DFT results

amorphous In-Ga-Zn-O (In:Ga:Zn = 3:1:2), O atom (bonded to 3 In and 1 Zn; 3.64 Å from the defect) at an O vacancy (charge +2; the missing O was bonded to 2 In and 1 Zn; nearest metals Zn at 2.0 Å, In at 2.3 Å, In at 2.6 Å, Ga at 3.2 Å and Zn at 3.3 Å) | HSE06 on r²SCAN geometries (remark: such values missed their lab check; a learned potential made the glass) | ¹⁷O quadrupolar coupling constant C_Q -2.10 MHz
surface reaction AlH₂(CH₃)_ads → AlH(CH₃)_ads + H_ads on IrAl(110), Al/Ir termination | r²SCAN+rVV10//rev-vdW-DF2 (remark: the same calculation in rev-vdW-DF2 missed its lab check; a bond is so stretched that an adsorbate may be little more than its pieces) | ETS − EIS, with the adsorbed reactant as initial state 0.14 eV
vacuum-separated HfO₂ (101) slab containing 5 cation planes and constructed from the tetragonal structure (space group P42/nmc), 1 adsorbed H₂O per face per 45 Å² surface unit cell, indices based on a 3.6 × 3.6 × 5.2 Å unit cell | LDA on r²SCAN+rVV10 geometries (remark: not checked against measurements) | formation energy relative to monoclinic P21/c bulk and gas-phase H₂O at 0 K 316.6 meV per cation | E(parent bulk) − E(monoclinic P21/c bulk) 114.6 meV per cation
hydrogenated amorphous silicon carbide (SiC:H) with 42% H (modelled as Si40C44H60), reaction Si-H + H2 → Si-H + H2 of one molecule with one Si-H bond, lowest found in a search over such bonds | r²SCAN+rVV10 (remark: this method missed its lab check on reaction energies; the glass is a bond-switching model; an exchange, so it measures only a rearrangement of the glass) | reaction energy E_rxn (w.r.t. the isolated molecule and bare glass, by-product outgassed, negative if downhill) 0.00 eV
the reaction Co(CO)3(NO)(g) + 2 SiH3N(CH3)2(g) → CoSi2(s) + CH3NCH2(g) + HCN(g) + 4 CO(g) + 6 H2(g) + 1/2 N2(g) | r²SCAN+rVV10//rev-vdW-DF2 (remark: this method missed its lab check, putting depositions too far uphill) | electronic energy change of the reaction, ΔE 4.97 eV | Gibbs free energy of reaction at 200 °C and 1 bar partial pressure of each gas -1.94 eV | Gibbs free energy of reaction at 300 °C and 1 bar partial pressure of each gas -3.14 eV | Gibbs free energy of reaction at 400 °C and 1 bar partial pressure of each gas -4.35 eV
amorphous SiO₂ film surface with an areal OH density of 4.1/nm², reaction O-H* + MoO2Cl2 → O-MoO2Cl* + HCl at a full inhibitor layer of 2,2,6,6-tetramethyl-3,5-heptanedione (enol) (bound by Hthd + OH* → C11H19O2* + H2O; 1.4 per nm²), less one molecule per cell,, 1.45 nm² surface unit cell, gas-phase pressure of 10 Pa | transition-state theory on optB88-vdW//r²SCAN+rVV10 (remark: not checked against measurements; one patch of a glass that a learned potential made; the slab has a lower form; with estimated vibrations) | Arrhenius activation energy for reaction from the adsorbed state (400 °C) 0.57 eV | log10 of the rate constant from the adsorbed state in s⁻¹ at 400 °C 8.9 | lg(k_rev/s⁻¹), T = 400 °C 9.5 | Arrhenius activation energy for desorption of the gaseous product at 400 °C 0.48 eV | log10 of the first-order rate constant for desorption of the gaseous product in s⁻¹ at 400 °C 12.0 | log10 of the reactive sticking probability at 400 °C -1.7
cubic Ge [Fd-3m, no. 227], interstitial F at the 90° Shockley partial, Burgers vector 1/6⟨112⟩, line along ⟨110⟩, glide plane (111), core structure: glide set, with the double-period reconstruction, one defect per 16.1 Å of line | dielectric-dependent r²SCAN hybrid on r²SCAN geometries (remark: the same calculation in r2SCAN missed its lab check in Si; an electronic state is unsure) | binding energy to the dislocation in charge state -1 (positive = attractive) 0.65 eV
a layer of atomic O on the Al/Co-terminated CoAl(110) surface, 10.3 O atoms/nm² | r²SCAN+rVV10 on rescaled rev-vdW-DF2 geometries (remark: the same calculation in rev-vdW-DF2 missed its lab check on pure metals; the slab may have a lower magnetic state; magnetic, but relaxed without spin) | mean adsorption energy per O atom (O taken from gaseous H2O minus H2, negative if exothermic) -1.05 eV
additional CH₃ on Rh(111) already covered with 6.0 CH₃/nm², periodic surface cell of 1.01 square nanometres | r²SCAN+rVV10//rev-vdW-DF2 (remark: the same calculation in rev-vdW-DF2 missed its lab check on clean surfaces; the slab's lower magnetic state isn't used) | Ead (negative = bound) -1.94 eV | shift in adsorption energy vs. the clean surface (positive if weaker) 0.19 eV
polar orthorhombic (Pca21) Hf0.5Zr0.5O2 with Sc on 6.25% of the cation sites and compensating vacancies on 1.56% of the O sites, (111) film at 0% biaxial strain, one quasi-random Hf15Zr15Sc2O63 cell, single domain, axis 1 the long one and 3 along the polarization as counted from fluorite | GGA-PBEsol (remark: not checked against measurements) | stiffness matrix element C44 80 GPa | stiffness matrix element C55 81 GPa | stiffness matrix element C66 116 GPa
bare (0001) face of ruthenium, tetrakis(dimethylamido)hafnium adsorbed on a full inhibitor layer of trimethoxy(propyl)silane (bound by Si(nPr)(OMe)3 → SiC6H15O3* + ½ H2; 1.9 per nm²), less one molecule per cell,, 1.57 nm² periodic slab model | r²SCAN+rVV10 (remark: not checked against measurements) | energy change on adsorption of the intact molecule (negative if bound) -2.05 eV
tantalum-doped 2H-WSe₂ (P63/mmc) at a doping concentration of 2.0×10²¹ cm⁻³ (12.5% of W sites), layered bulk crystal, periodic neutral dopants, pristine r2SCAN+rVV10 cell, no SOC | TASK on r²SCAN+rVV10 geometries (remark: the same calculation in HSE06 missed its lab check) | computed change in the gap between the host-like VBM and CBM on doping -0.118 eV
Mg solute at the Σ13 (510)/[001] symmetrical tilt grain boundary of fcc Cu, area per solute atom of 0.98 nm² | RPBE (remark: the same calculation in r2SCAN missed its lab check) | E_seg,min (from a bulk Cu substitutional site, negative if bound) -0.88 eV
bulk CaF2 [Fm-3m], etch reaction CaF2(s) + 2 Hacac(g) → Ca(acac)2(g) + 2 HF(g) | ωB97M-V//r²SCAN+rVV10 (remark: only r2SCAN+rVV10 has a lab check's verdict) | overall reaction energy per atom removed 3.27 eV
cubic diamond (C), substitutional W, defect charge +1, spin moment 1 μB, 1×10²⁰ defects per cm³, phonon-electron scattering not included | HSE06 (partly with r²SCAN force constants) + T-matrix and Boltzmann transport (remark: the same calculation in r2SCAN missed its lab check on dopants that give free carriers; leaves out scattering by the defect's spin or reorientation; rough, as its electronic state depends on the k-points; the force constants are rough) | ⟨τph-def⁻¹⟩ at 4 THz (IFC perturbation only) 3.5 ns⁻¹ | ⟨τph-def⁻¹⟩ at 6 THz (IFC perturbation only) 34 ns⁻¹ | ⟨τph-def⁻¹⟩ at 8 THz (IFC perturbation only) 290 ns⁻¹ | ⟨τph-def⁻¹⟩ at 12 THz (IFC perturbation only) 330 ns⁻¹ | ⟨τph-def⁻¹⟩ at 16 THz (IFC perturbation only) 240 ns⁻¹ | ⟨τph-def⁻¹⟩ at 24 THz (IFC perturbation only) 130 ns⁻¹
zinc-blende Si₀.₅Ge₀.₅ [F-43m, no. 216], complex of C incorporated on the Si sublattice and a missing Si atom, an ordered alloy, charge +1, spin 1/2, about Cs symmetry, nucleus: Ge with 1 C at 2.07 Å and 2 Si at 2.47 Å, with the most spin | HSE (remark: sensitive to the k-mesh) | Voronoi spin population of the atom 0.403 electrons | atomic s spin population ρs (PAW sphere) 0.043 electrons | p-orbital spin population in the atom's PAW sphere 0.176 electrons | d contribution to the site's PAW-sphere spin magnetisation 0.001 electrons
clean GaAs(001) β2(2×4), reaction GaCl3(g) → GaCl2* + Cl* (dissociative adsorption; GaCl2 goes to the Ga atom and Cl to the As atom) at a threefold atom at the trench's edge and the dimer atom that it bears (bare Ga and bare As), 2.55 nm² simulation cell | transition-state theory on RPBE//r²SCAN+rVV10 (remark: r2SCAN+rVV10 missed its lab check on barriers; one fragment hasn't reached its own site) | log₁₀ of the rate of crossing the barrier from the gas, per free site, in s⁻¹, at p = 1 Torr and T = 400 °C -6.7 | log₁₀ of the rate of crossing the barrier from the gas, per free site, in s⁻¹, at p = 1 Torr and T = 550 °C -5.1 | log₁₀ of the rate of crossing the barrier from the gas, per free site, in s⁻¹, at p = 1 Torr and T = 700 °C -4.0 | lg(k/s⁻¹), adsorbed state → TS, at 400 °C 0.3 | lg(k/s⁻¹), adsorbed state → TS, at 550 °C 2.6 | lg(k/s⁻¹), adsorbed state → TS, at 700 °C 4.3
amorphous TiO2 with 4.1 OH per nm², reaction [C4H9S]* + Ti(NMe2)4 → NMe2* + [C4H9S]Ti(NMe2)3 (Ti(NMe2)4 = tetrakis(dimethylamido)titanium) at a full inhibitor layer of butanethiol (bound by BuSH + OH* → C4H9S* + H2O; 2.7 per nm²), 1.46 nm² cell, gas at 10 Pa | transition-state theory on optB88-vdW//r²SCAN+rVV10 (remark: not checked against measurements; in the adsorbed product the ligand only bridges to the surface; one patch of a glass that a learned potential made; with estimated vibrations) | Arrhenius activation energy for desorption of the gaseous product at 250 °C 1.83 eV | log10 of the first-order rate constant for desorption of the gaseous product in s⁻¹ at 250 °C 6.2
the gas-phase dissociative ionization e⁻ + SiMe2Br → SiMeBr + CH3⁺ + 2 e⁻ | CCSD(T)//ωB97X-D3(BJ) (remark: not checked against measurements) | minimum energy thermochemically required for the reaction at 0 K 12.16 eV
clean Si(001)-(2×1) with one Sn substituted at the closest like top-layer site that is not bonded to the reaction site, reaction SiH4(g) → SiH3* + H* (dissociative adsorption) at the two atoms of one dimer (bare Si and bare Si), 2.36 nm² simulation cell | HSE06-D3(BJ)//r²SCAN+rVV10 (remark: r2SCAN+rVV10 missed its lab check on barriers) | surface reaction barrier from the adsorbed reactant, E_act 0.27 eV | transition state energy with respect to the isolated reactants -0.20 eV | ΔE‡_rev 2.07 eV | overall kinetic barrier (largest cumulative energy climb between any state and a later one) 0.27 eV
bare (110) face of tungsten, reaction Mo(NMe2)4 → Mo(NMe2)3* + NMe2* (Mo(NMe2)4 = tetrakis(dimethylamido)molybdenum) at a full inhibitor layer of acetylacetone (enol) (bound by Hacac → C5H7O2* + ½ H2; 2.7 per nm²), less one molecule per cell,, 1.48 nm² periodic slab model | optB88-vdW//r²SCAN+rVV10 (remark: not checked against measurements; from a constrained structure, not a true saddle; the top may be a constrained point on the way into the layer) | TS energy relative to separated reactants 0.59 eV | ΔETS, inhibited minus uninhibited surface, each at its best site 4.75 eV
gaseous NBr2, name: nitrogen dibromide | ωB97M-V without VV10//ωB97X-D3(BJ) (remark: not checked against measurements) | static isotropic electronic polarizability α_iso 8.33 Å^3
[Sn(C₂O₄)(OH)₂]²⁻ anion in water, distorted seesaw, singlet, ligand bound by 2 carboxyl O; ligand, in any protonation state: oxalate | B3LYP-D4/C-PCM with no outer waters | largest harmonic wavenumber 3791 1/cm
one Sc atom on free-standing pristine monolayer 1T-TiS2 | RPBE on r²SCAN+rVV10 geometries (remark: not checked against measurements) | permeation barrier across the sheet, referenced to the landing site 2.53 eV